Q: What does ωB97M-V/SMD//B3LYP-D4 give for acidic Al–P hydrolysis (cluster: AlCl2(H2O)-PH2, model for: AlP, etchant: aq. H3O⁺) (hydrolytic pathway, 1 M etchant, 3 added explicit waters) (remark: this method missed its lab check; includes the metal's uptake of water; the metal may hold too few waters)?
A: The electronic energy of the reactant complex relative to the separated reactants is -47.4 kJ/mol, the electronic energy of the first transition state relative to the separated reactants (H transfer) is -14.8 kJ/mol, the electronic energy of the intermediate relative to the separated reactants (with the bond whole and no new group other than water on the metal) is -144.7 kJ/mol and the electronic energy of the product complex relative to the separated reactants is -166.0 kJ/mol.

Task: estimate the ωB97M-V/SMD//B3LYP-D4 result for Si-H bond scission in Si(SiH3)(OH)2-H by F⁻ and NH4⁺ in aqueous solution (model of silicon) (associative reaction path, 1 M etchant as a preformed complex, 3 added explicit waters) (remark: this method missed its lab check).
Answer: electronic energy of the reactant complex relative to the separated reactants -53.1 kJ/mol, electronic energy of the first transition state relative to the separated reactants (Si-F forms) -28.0 kJ/mol, electronic energy of the intermediate relative to the separated reactants (adduct) -48.8 kJ/mol, electronic energy of the second transition state relative to the separated reactants (Si-H breaks and H transfer) 14.1 kJ/mol and electronic energy of the product complex relative to the separated reactants -102.4 kJ/mol

Q: What does ωB97M-V/SMD//B3LYP-D4 give for In–P bond oxidation in In(OH)2(H2O)-PH2 (InP cluster model) by aqueous H2O2 (stepwise oxidative pathway, 1 M etchant, 4 added explicit waters) (remark: this method missed its lab check; includes the metal's uptake of water; the metal may hold too few waters)?
A: The electronic energy of the reactant complex relative to the separated reactants is -89.7 kJ/mol, the electronic energy of the first intermediate relative to the separated reactants (with the bond whole and no new group other than water on the metal after the oxidant has split) is -405.5 kJ/mol, the electronic energy of the second transition state relative to the separated reactants (2 H transfers) is -357.7 kJ/mol, the electronic energy of the second intermediate relative to the separated reactants (with the bond whole and no new group other than water on the metal after the oxidant has split) is -374.1 kJ/mol, the electronic energy of the third transition state relative to the separated reactants (In-P breaks) is -368.2 kJ/mol and the electronic energy of the product complex relative to the separated reactants is -497.6 kJ/mol.

Q: What does ωB97M-V/SMD//B3LYP-D4 give for the aqueous cleavage of the Hf-O bond of HfF3-OSi(OH)3 (a cluster model of a silicate of Hf) by HCl (3 further explicit waters, etchant at 1 mol/L, its parts already together, a path on which the metal first binds the new group) (remark: this method missed its lab check; includes the metal's uptake of water; the metal may hold too few waters; forms with a further bridge, which can be much lower, were left out)?
A: The electronic energy of the reactant complex relative to the separated reactants is -145.9 kJ/mol, the electronic energy of the first transition state relative to the separated reactants (Hf-Cl forms) is -113.7 kJ/mol, the electronic energy of the first intermediate relative to the separated reactants (with the bond whole and a new group other than water on the metal) is -141.9 kJ/mol, the electronic energy of the second transition state relative to the separated reactants (H transfer) is -133.0 kJ/mol, the electronic energy of the second intermediate relative to the separated reactants (with the bond whole and a new group other than water on the metal) is -137.1 kJ/mol and the electronic energy of the third transition state relative to the separated reactants (Hf-O breaks) is -121.9 kJ/mol.

Q: What does ωB97M-V/SMD//B3LYP-D4 give for rupture of the silicon–carbon bond of the low-k organosilicate model compound Si(OH)3-CH3 by HF in an aqueous medium (plus 4 explicit H2O, etchant conc. 1 M, proceeding associatively) (remark: this method missed its lab check)?
A: The electronic energy of the reactant complex relative to the separated reactants is -43.7 kJ/mol, the electronic energy of the first transition state relative to the separated reactants (Si-F forms and 2 H transfers) is 6.6 kJ/mol, the electronic energy of the intermediate relative to the separated reactants (adduct) is -43.2 kJ/mol, the electronic energy of the second transition state relative to the separated reactants (Si-C breaks and 4 H transfers) is 105.6 kJ/mol and the electronic energy of the product complex relative to the separated reactants is -144.8 kJ/mol.

Q: What does ωB97M-V/SMD//B3LYP-D4 give for the aqueous reaction of HF with SiF3–N(SiH3)2 (a molecular model of silicon nitride) to cleave the Si–N linkage (plus 2 explicit H2O, etchant conc. 1 M, proceeding associatively) (remark: this method missed its lab check)?
A: The electronic energy of the reactant complex relative to the separated reactants is -25.8 kJ/mol, the electronic energy of the first transition state relative to the separated reactants (Si-F forms and H transfer) is -23.1 kJ/mol, the electronic energy of the first intermediate relative to the separated reactants (adduct) is -56.8 kJ/mol, the electronic energy of the second transition state relative to the separated reactants (2 H transfers) is -32.4 kJ/mol, the electronic energy of the second intermediate relative to the separated reactants (adduct) is -60.7 kJ/mol and the electronic energy of the third transition state relative to the separated reactants (Si-O forms) is -53.8 kJ/mol.

Q: What does ωB97M-V/SMD//B3LYP-D4 give for aqueous Si-H hydrolysis of the SiGe model cluster SiH(GeH3)(OH)-H by H2O (in neat water with 3 additional explicit waters, associative route) (remark: this method missed its lab check)?
A: The electronic energy of the reactant complex relative to the separated reactants is -30.6 kJ/mol, the electronic energy of the first transition state relative to the separated reactants (Si-O forms and 2 H transfers) is 44.6 kJ/mol, the electronic energy of the intermediate relative to the separated reactants (adduct) is 41.8 kJ/mol, the electronic energy of the second transition state relative to the separated reactants (Si-H breaks and H transfer) is 63.8 kJ/mol and the electronic energy of the product complex relative to the separated reactants is -90.9 kJ/mol.

Task: estimate the ωB97M-V/SMD//B3LYP-D4 result for rupture of the silicon–carbon bond of the low-k organosilicate model compound Si(OH)F2-CH3 by H3PO4 in an aqueous medium (plus 3 explicit H2O, etchant conc. 1 M, proceeding associatively) (remark: this method missed its lab check).
Answer: electronic energy of the reactant complex relative to the separated reactants -37.2 kJ/mol, electronic energy of the first transition state relative to the separated reactants (Si-O forms) -15.6 kJ/mol, electronic energy of the intermediate relative to the separated reactants (adduct) -22.5 kJ/mol, electronic energy of the second transition state relative to the separated reactants (Si-C breaks and 2 H transfers) 99.9 kJ/mol and electronic energy of the product complex relative to the separated reactants -103.1 kJ/mol

Q: What does ωB97M-V/SMD//B3LYP-D4 give for the aqueous cleavage of the Si-O bond of Si(OH)3-OGe(OH)3 (a cluster model of SiGe's oxide) by HF2⁻ with NH4⁺ (associative reaction path, 1 M etchant as a preformed complex, 3 added explicit waters) (remark: this method missed its lab check)?
A: The electronic energy of the reactant complex relative to the separated reactants is -75.9 kJ/mol, the electronic energy of the first transition state relative to the separated reactants (Si-F forms) is -37.9 kJ/mol, the electronic energy of the first intermediate relative to the separated reactants (adduct) is -64.8 kJ/mol, the electronic energy of the second transition state relative to the separated reactants (H transfer) is -58.9 kJ/mol, the electronic energy of the second intermediate relative to the separated reactants (adduct) is -60.1 kJ/mol and the electronic energy of the third transition state relative to the separated reactants (Si-O breaks) is -58.6 kJ/mol.

Task: estimate the ωB97M-V/SMD//B3LYP-D4 result for silicon-germanium bond oxidation by an aqueous etchant of H2O2 plus NH3 in the Si(GeH3)2(OH)-GeH3 cluster used to model SiGe (3 additional explicit water molecules, 1 M preassociated etchant, stepwise oxidation) (remark: this method missed its lab check).
Answer: electronic energy of the reactant complex relative to the separated reactants -47.1 kJ/mol, electronic energy of the first transition state relative to the separated reactants (Si-O forms) -6.4 kJ/mol, electronic energy of the intermediate relative to the separated reactants (adduct) -43.5 kJ/mol, electronic energy of the second transition state relative to the separated reactants (Ge-O forms, Si-Ge breaks, O-O breaks and H transfer) -17.4 kJ/mol and electronic energy of the product complex relative to the separated reactants -498.2 kJ/mol

Q: What does ωB97M-V/SMD//B3LYP-D4 give for Si-O scission of Si(CH2SiH3)(OH)2-OSiH3 by H2O aided by H3PO4 in water, modelling a low-k film or a silane-derived monolayer (plus 3 explicit H2O, etchant conc. 1 M, proceeding associatively) (remark: this method missed its lab check)?
A: The electronic energy of the reactant complex relative to the separated reactants is -45.9 kJ/mol, the electronic energy of the first transition state relative to the separated reactants (Si-O forms and 3 H transfers) is 25.4 kJ/mol, the electronic energy of the intermediate relative to the separated reactants (adduct) is 21.7 kJ/mol, the electronic energy of the second transition state relative to the separated reactants (Si-O breaks and H transfer) is 22.5 kJ/mol and the electronic energy of the product complex relative to the separated reactants is -34.6 kJ/mol.

Task: estimate the ωB97M-V/SMD//B3LYP-D4 result for the cleavage of the Si-N bond in Si(NH2)2(OH)-N(SiH3)2 (Si3N4 cluster model) by aqueous HF in the presence of HCl (associative reaction path, 1 M etchant as a preformed complex, 3 added explicit waters) (remark: this method missed its lab check).
Answer: electronic energy of the reactant complex relative to the separated reactants -99.6 kJ/mol, electronic energy of the first transition state relative to the separated reactants (Si-F forms and H transfer) -86.1 kJ/mol, electronic energy of the first intermediate relative to the separated reactants (adduct) -128.0 kJ/mol, electronic energy of the second transition state relative to the separated reactants (H transfer) -127.0 kJ/mol, electronic energy of the second intermediate relative to the separated reactants (adduct) -177.6 kJ/mol and electronic energy of the third transition state relative to the separated reactants (Si-O forms) -174.4 kJ/mol

Q: What does ωB97M-V/SMD//B3LYP-D4 give for HF/H3PO4 etching of the Si–O bond of Si(OH)2–O in the cyclic cluster Si(OH)2O(SiH2O) modelling strained SiO2, in aqueous solution (associative reaction path, 1 M etchant as a preformed complex, 3 added explicit waters) (remark: this method missed its lab check)?
A: The electronic energy of the reactant complex relative to the separated reactants is -36.0 kJ/mol, the electronic energy of the first transition state relative to the separated reactants (Si-F forms and H transfer) is -33.9 kJ/mol, the electronic energy of the intermediate relative to the separated reactants (adduct) is -87.0 kJ/mol, the electronic energy of the second transition state relative to the separated reactants (Si-O breaks and H transfer) is -83.9 kJ/mol and the electronic energy of the product complex relative to the separated reactants is -161.6 kJ/mol.

Q: What does ωB97M-V/SMD//B3LYP-D4 give for the wet-etch step in which aqueous F⁻ together with NH4⁺ breaks the Ge-Si bond of Ge(OH)3-SiH3 (cluster model for SiGe) (associative reaction path, 1 M etchant as a preformed complex, 3 added explicit waters) (remark: this method missed its lab check)?
A: The electronic energy of the reactant complex relative to the separated reactants is -52.4 kJ/mol, the electronic energy of the first transition state relative to the separated reactants (Ge-F forms) is -39.4 kJ/mol, the electronic energy of the intermediate relative to the separated reactants (adduct) is -49.2 kJ/mol, the electronic energy of the second transition state relative to the separated reactants (Ge-Si breaks and H transfer) is 98.4 kJ/mol and the electronic energy of the product complex relative to the separated reactants is -68.3 kJ/mol.

Q: What does ωB97M-V/SMD//B3LYP-D4 give for the aqueous cleavage of the Si-N bond of SiF3-N(SiH3)2 (a cluster model of silicon nitride) by water (2 further explicit waters, in pure water, associative path) (remark: this method missed its lab check)?
A: The electronic energy of the reactant complex relative to the separated reactants is -25.7 kJ/mol, the electronic energy of the first transition state relative to the separated reactants (Si-O forms) is -25.5 kJ/mol, the electronic energy of the first intermediate relative to the separated reactants (adduct) is -50.4 kJ/mol, the electronic energy of the second transition state relative to the separated reactants (Si-O forms) is -20.8 kJ/mol, the electronic energy of the second intermediate relative to the separated reactants (adduct) is -39.7 kJ/mol and the electronic energy of the third transition state relative to the separated reactants (Si-O breaks and H transfer) is -21.7 kJ/mol.

Q: What does ωB97M-V/SMD//B3LYP-D4 give for the aqueous cleavage of the Si-H bond of Si(OSiH3)(SiH3)2-H (a cluster model of silicon's native oxide) by acid hydrolysis with H3O⁺ (direct reaction in 1 M etchant without forming an adduct, 3 extra explicit solvent waters) (remark: this method missed its lab check; probably too high, as the hydronium must stay beside the bond)?
A: The electronic energy of the reactant complex relative to the separated reactants is -24.8 kJ/mol and the electronic energy of the product complex relative to the separated reactants is -72.9 kJ/mol.

Task: estimate the ωB97M-V/SMD//B3LYP-D4 result for the aqueous cleavage of the Si-N bond of Si(OSi(OH)3)(OH)2-NHSiH3 (a cluster model of nitride with silica on it) by two HF (associative reaction path, 1 M etchant as a preformed complex, 3 added explicit waters) (remark: this method missed its lab check).
Answer: electronic energy of the reactant complex relative to the separated reactants -58.3 kJ/mol, electronic energy of the first transition state relative to the separated reactants (Si-F forms and H transfer) -48.1 kJ/mol, electronic energy of the intermediate relative to the separated reactants (adduct) -99.2 kJ/mol, electronic energy of the second transition state relative to the separated reactants (Si-N breaks) -89.0 kJ/mol and electronic energy of the product complex relative to the separated reactants -135.0 kJ/mol

Q: What does ωB97M-V/SMD//B3LYP-D4 give for the aqueous cleavage of the In-N bond of In(OH)F(H2O)-NHIn(OH)2(H2O) (a cluster model of InN) by F⁻ (3 further explicit waters, etchant at 1 mol/L, a path on which the metal first binds the new group) (remark: this method missed its lab check; includes the metal's uptake of water; the metal may hold too few waters; forms with a further bridge, which can be much lower, were left out)?
A: The electronic energy of the reactant complex relative to the separated reactants is -121.0 kJ/mol and the electronic energy of the first transition state relative to the separated reactants (In-F forms and In-O breaks) is -94.8 kJ/mol.

Q: What does ωB97M-V/SMD//B3LYP-D4 give for the aqueous cleavage of the Sn-O bond of Sn(OH)3-OZn(OH)(H2O)2 (a cluster model of an oxide of In, Ga, Zn or Sn, such as IGZO or ITO) by HF with H3O⁺ (pathway with the new ligand coordinating to the metal first, 3 additional explicit waters, preformed etchant complex at 1 mol/L) (remark: this method missed its lab check; includes the metal's uptake of water; the metal may hold too few waters; forms with a further bridge, which can be much lower, were left out)?
A: The electronic energy of the reactant complex relative to the separated reactants is -239.9 kJ/mol.

Task: estimate the ωB97M-V/SMD//B3LYP-D4 result for hydrolytic cleavage of the Si-C linkage of SiF3-C6H5 by H3O⁺(aq) (cluster model, low-k film as deposited or plasma-treated) (plus 3 explicit H2O, etchant conc. 1 M, proceeding associatively) (remark: this method missed its lab check; probably too high, as the hydronium must stay beside the bond).
Answer: electronic energy of the reactant complex relative to the separated reactants -27.5 kJ/mol, electronic energy of the first transition state relative to the separated reactants (Si-O forms) -13.9 kJ/mol, electronic energy of the intermediate relative to the separated reactants (adduct) -23.0 kJ/mol, electronic energy of the second transition state relative to the separated reactants (Si-C breaks and 2 H transfers) 87.7 kJ/mol and electronic energy of the product complex relative to the separated reactants -111.1 kJ/mol

Q: What does ωB97M-V/SMD//B3LYP-D4 give for aqueous cleavage of the Si-C bond of Si(OH)2F-CH2SiH3 (a cluster model of SiC or SiCO) by two HF molecules (associative reaction path, 1 M etchant as a preformed complex, 3 added explicit waters) (remark: this method missed its lab check)?
A: The electronic energy of the reactant complex relative to the separated reactants is -38.3 kJ/mol, the electronic energy of the first transition state relative to the separated reactants (Si-F forms) is -17.6 kJ/mol, the electronic energy of the first intermediate relative to the separated reactants (adduct) is -38.9 kJ/mol, the electronic energy of the second transition state relative to the separated reactants (Si-F forms and 3 H transfers) is 24.9 kJ/mol, the electronic energy of the second intermediate relative to the separated reactants (adduct) is -55.9 kJ/mol and the electronic energy of the third transition state relative to the separated reactants (Si-C breaks and H transfer) is 71.7 kJ/mol.

Q: What does ωB97M-V/SMD//B3LYP-D4 give for HF2⁻-induced splitting of GaCl2(H2O)-NHGa(OH)2(H2O) (GaN model cluster) at its Ga–N bond under aqueous conditions (microsolvated by 3 extra waters, 1 mol/L etchant, metal binds the entering ligand first) (remark: this method missed its lab check; includes the metal's uptake of water; the metal may hold too few waters; forms with a further bridge, which can be much lower, were left out)?
A: The electronic energy of the reactant complex relative to the separated reactants is -71.3 kJ/mol, the electronic energy of the first transition state relative to the separated reactants (Ga-F forms) is -58.0 kJ/mol, the electronic energy of the first intermediate relative to the separated reactants (with the bond whole and a new group other than water on the metal) is -94.6 kJ/mol, the electronic energy of the second transition state relative to the separated reactants (Ga-F forms and 2 H transfers) is -70.2 kJ/mol, the electronic energy of the second intermediate relative to the separated reactants (with the bond whole and a new group other than water on the metal) is -104.7 kJ/mol and the electronic energy of the third transition state relative to the separated reactants (Ga-N breaks) is -37.9 kJ/mol.

Q: What does ωB97M-V/SMD//B3LYP-D4 give for the ZrF3-OSi(OH)3 + HF2⁻ reaction in water (Zr–O bond breaking, Zr silicate cluster model) (microsolvated by 3 extra waters, 1 mol/L etchant, metal binds the entering ligand first) (remark: this method missed its lab check; includes the metal's uptake of water; the metal may hold too few waters; forms with a further bridge, which can be much lower, were left out)?
A: The electronic energy of the reactant complex relative to the separated reactants is -159.9 kJ/mol, the electronic energy of the first transition state relative to the separated reactants (Zr-F forms and H transfer) is -133.0 kJ/mol, the electronic energy of the first intermediate relative to the separated reactants (with the bond whole and a new group other than water on the metal) is -177.0 kJ/mol, the electronic energy of the second transition state relative to the separated reactants (Zr-F forms and H transfer) is -146.4 kJ/mol, the electronic energy of the second intermediate relative to the separated reactants (with the bond whole and a new group other than water on the metal) is -191.4 kJ/mol and the electronic energy of the third transition state relative to the separated reactants (H transfer) is -192.0 kJ/mol.

Task: estimate the ωB97M-V/SMD//B3LYP-D4 result for hydrated HF and H3O⁺ cleaving the Ge-Ge bond of GeH2(OH)-GeH3, a cluster model of Ge (explicit solvation by 3 extra waters, 1 molar etchant in preassociated form, direct channel, not via an adduct) (remark: this method missed its lab check).
Answer: electronic energy of the reactant complex relative to the separated reactants -48.2 kJ/mol, electronic energy of the transition state relative to the separated reactants (Ge-F forms, Ge-Ge breaks and 3 H transfers) 93.0 kJ/mol and electronic energy of the product complex relative to the separated reactants -57.6 kJ/mol

Q: What does ωB97M-V/SMD//B3LYP-D4 give for the breaking of the Hf-O bond in a cluster model of HfO2, Hf(OH)F2-OHf(OH)3, on reaction with F⁻ in the aqueous phase (microsolvated by 3 extra waters, 1 mol/L etchant, metal binds the entering ligand first) (remark: this method missed its lab check; includes the metal's uptake of water; the metal may hold too few waters; forms with a further bridge, which can be much lower, were left out)?
A: The electronic energy of the reactant complex relative to the separated reactants is -172.9 kJ/mol, the electronic energy of the first transition state relative to the separated reactants (Hf-F forms) is -143.7 kJ/mol, the electronic energy of the intermediate relative to the separated reactants (with the bond whole and a new group other than water on the metal) is -240.6 kJ/mol, the electronic energy of the second transition state relative to the separated reactants (Hf-O breaks) is -173.4 kJ/mol and the electronic energy of the product complex relative to the separated reactants is -188.4 kJ/mol.

Q: What does ωB97M-V/SMD//B3LYP-D4 give for the wet-etch step in which HF2⁻, with NH4⁺ present, breaks the Si-Si bond of SiH-Si at a corner of a ten-atom silicon cluster terminated by H (cluster model of the (111) Si face), in aqueous solution (associative reaction path, 1 M etchant as a preformed complex, 3 added explicit waters) (remark: this method missed its lab check)?
A: The electronic energy of the reactant complex relative to the separated reactants is -22.6 kJ/mol, the electronic energy of the first transition state relative to the separated reactants (Si-F forms and 2 H transfers) is 19.5 kJ/mol, the electronic energy of the first intermediate relative to the separated reactants (adduct) is 7.4 kJ/mol, the electronic energy of the second intermediate relative to the separated reactants (with the bond broken and a new group on the center) is 50.5 kJ/mol, the electronic energy of the third transition state relative to the separated reactants (2 H transfers) is 74.5 kJ/mol and the electronic energy of the product complex relative to the separated reactants is -96.2 kJ/mol.

Task: estimate the ωB97M-V/SMD//B3LYP-D4 result for aqueous-phase acidic Si–Cl hydrolysis with H3O⁺ in a Si(SiH3)3–Cl cluster representing silicon after halogen etching (no further explicit waters, etchant at 1 mol/L, direct path with no adduct) (remark: this method missed its lab check; with so few waters the separated reactants lie too high, so the etchant seems too reactive).
Answer: electronic energy of the reactant complex relative to the separated reactants -10.6 kJ/mol, electronic energy of the transition state relative to the separated reactants (Si-O forms, Si-Cl breaks and H transfer) 165.5 kJ/mol and electronic energy of the product complex relative to the separated reactants 39.8 kJ/mol

Q: What does ωB97M-V/SMD//B3LYP-D4 give for Si–N bond cleavage by aqueous HF2⁻ in the silicon nitride cluster model Si(OH)3-NH2 (plus 6 explicit H2O, etchant conc. 1 M, proceeding associatively) (remark: this method missed its lab check)?
A: The electronic energy of the reactant complex relative to the separated reactants is -68.7 kJ/mol, the electronic energy of the first transition state relative to the separated reactants (Si-F forms) is -45.7 kJ/mol, the electronic energy of the intermediate relative to the separated reactants (adduct) is -105.7 kJ/mol, the electronic energy of the second transition state relative to the separated reactants (Si-N breaks) is -67.8 kJ/mol and the electronic energy of the product complex relative to the separated reactants is -115.1 kJ/mol.

Task: estimate the ωB97M-V/SMD//B3LYP-D4 result for the aqueous cleavage of the Sn-O bond of Sn(CH3)2(OH)-OSn(OH)2CH3 (a cluster model of a tin-oxo resist) by water (3 further explicit waters, in pure water, hydrolysis) (remark: this method missed its lab check; includes the metal's uptake of water; the metal may hold too few waters; forms with a further bridge, which can be much lower, were left out).
Answer: electronic energy of the reactant complex relative to the separated reactants -67.8 kJ/mol and electronic energy of the product complex relative to the separated reactants -54.0 kJ/mol

Q: What does ωB97M-V/SMD//B3LYP-D4 give for the aqueous Si-Si cleavage reaction between HF and the SiH(SiH3)2-SiH3 cluster model of silicon (1 additional explicit water molecule(s), etchant 1 mol/L, associative pathway) (remark: this method missed its lab check)?
A: The electronic energy of the reactant complex relative to the separated reactants is -11.4 kJ/mol, the electronic energy of the first transition state relative to the separated reactants (Si-F forms and H transfer) is 105.1 kJ/mol, the electronic energy of the intermediate relative to the separated reactants (adduct) is 94.2 kJ/mol, the electronic energy of the second transition state relative to the separated reactants (Si-Si breaks and H transfer) is 109.0 kJ/mol and the electronic energy of the product complex relative to the separated reactants is -82.4 kJ/mol.

Task: estimate the ωB97M-V/SMD//B3LYP-D4 result for aqueous Si–N bond cleavage in Si(NH2)2(OH)-N(SiH3)2 (Si3N4 cluster model) by H2O with the assistance of NH3 (plus 3 explicit H2O, etchant conc. 1 M, proceeding associatively) (remark: this method missed its lab check).
Answer: electronic energy of the reactant complex relative to the separated reactants -43.2 kJ/mol, electronic energy of the first transition state relative to the separated reactants (Si-O forms and 2 H transfers) -0.3 kJ/mol, electronic energy of the intermediate relative to the separated reactants (adduct) -67.3 kJ/mol, electronic energy of the second transition state relative to the separated reactants (Si-N breaks) 9.7 kJ/mol and electronic energy of the product complex relative to the separated reactants -95.8 kJ/mol

Q: What does ωB97M-V/SMD//B3LYP-D4 give for the aqueous cleavage of the Ge-O bond of Ge(OH)3-OSiH3 (a cluster model of SiGe's oxide) by HF2⁻ (1 further explicit water, etchant at 1 mol/L, associative path) (remark: this method missed its lab check; with so few waters the separated reactants lie too high, so the etchant seems too reactive)?
A: The electronic energy of the reactant complex relative to the separated reactants is -56.4 kJ/mol, the electronic energy of the first transition state relative to the separated reactants (Ge-F forms) is -45.6 kJ/mol, the electronic energy of the intermediate relative to the separated reactants (adduct) is -66.0 kJ/mol, the electronic energy of the second transition state relative to the separated reactants (Ge-O breaks and H transfer) is -45.7 kJ/mol and the electronic energy of the product complex relative to the separated reactants is -83.8 kJ/mol.